crystal & space group & case & theory & remark & result & observed \\
\hline
Ga4BNP4 & Cm & (0 1 0) facet, 3.6 Å thick & r²SCAN & - & calculated band gap Eg 2.13 eV & - \\
Ba4PI5 & C2/m & - & optB88-vdW & doubtful & effective mass of electrons 0.77 m0 & - \\
V2CuPtPd12 & I4/mmm & - & BEEF-vdW & - & density of electronic states g(E) within roughly 0.4 eV on either side of the Fermi level 1.023 states/eV per atom & - \\
Sc6P2As3Sb & C2/m & - & LDA & doubtful: it includes the strain energy of another functional's geometry & formation enthalpy -1.38 eV/atom & - \\
HfZrS4 & C2/m & - & MACE-MPA-0+D3(BJ) (machine-learned potential) & - & V/N 21.8 A^3/atom & - \\
Cd3Hg2STe4 & P1 & (0 1 0) facet, 4.5 Å thick & r²SCAN & - & ionization potential (IP) 5.56 eV & - \\
Ta2NbIr & P4_2/mmc & - & HISS & - & density of electronic states g(E) within roughly 0.4 eV on either side of the Fermi level 0.364 states/eV per atom & - \\
CuF3 (copper trifluoride) & - & F-site O (O_F) in a sheet, 1 of 24 replaced & HSE06 & - & calculated max. energy gap near EF 3.405 eV; calculated highest occupied to lowest unoccupied eigenvalue gap 3.405 eV; total spin moment ms of the cell 17 Bohr magnetons; largest on-site spin moment 1.351 Bohr magnetons & - \\
SnSb2Te4 & R-3m & Sb-site Pd (Pd_Sb), 1 of 8 replaced & r2SCAN+rVV10 & - & lattice parameter a 4.282 angstrom; lattice constant c 41.07 angstrom; average bond length at the dopant site (6 nearest neighbors) 2.867 angstrom; relative change in volume per atom -4.699 % & - \\
Rb2MnCl5Br & I4mm & neutral Mn monovacancy (V_Mn), 36-atom host supercell & vdW-DF2 & - & total spin moment ms of the cell 9 Bohr magnetons; largest on-site spin moment 2.984 Bohr magnetons & - \\
InGa4AsSb4 & R3m & (11-20) surface, 8.6 Å film & BEEF-vdW & doubtful: it includes the strain energy of another functional's geometry & surface energy γ 0.40 J/m^2 & - \\
Y2AsSb & R-3m & Hf substituting for Y, 1 in 14 & HSE06 & - & density of electronic states g(E) within roughly 0.4 eV on either side of the Fermi level 0.132 states/eV per atom & - \\
TiTaCN & R3m & C-site O (O_C), 1 of 7 replaced & r²SCAN & - & density of electronic states g(E) within roughly 0.4 eV on either side of the Fermi level 0.360 states/eV per atom & - \\
AuGaSe2 & I-42m & (101) surface, 5.1 Å film & HSE06 & - & ionization potential (IP) 6.41 eV & - \\
Ba2CuO4 & I4/mmm & (0 0 1) facet, 12.8 Å thick & r²SCAN & - & density of electronic states g(E) within roughly 0.2 eV on either side of the Fermi level 0.548 states/eV per atom & - \\
hcp copper & P6_3/mmc & - & r²SCAN & - & calculated band gap Eg 0.00 eV & Cu (Fm-3m): band gap 0 eV (a metal, no gap) \\